DFT results

Within B2GP-PLYP-D3(BJ)//ωB97X-D3(BJ), the gas-phase electron-impact dissociative ionization e + PbH4 → PbH3⁺ + H + 2e (remark: not checked against measurements) is found to have a thermodynamic threshold (T = 0 K) of 10.17 eV. the dipolar dissociation (DD) channel e⁻ + CHClI → H⁻ + [CClI]⁺ + e⁻ (gas phase) was studied in B2GP-PLYP-D3(BJ)//ωB97X-D3(BJ) (remark: not checked against measurements), where its thermodynamic threshold (T = 0 K) equals 11.71 eV. the gas-phase dissociative electron attachment e⁻ + SnHBr2 → SnBr2 + H⁻ was studied in B2GP-PLYP-D3(BJ)//ωB97X-D3(BJ) (remark: not checked against measurements), where its thermodynamic threshold (T = 0 K) equals 0.44 eV. Within ωB97M-V//ωB97X-D3(BJ), Br atom elimination from SnBrI3 upon gas-phase electron capture to leave the SnI3⁻ anion (remark: not checked against measurements) is found to have a thermodynamic threshold (T = 0 K) of -1.10 eV.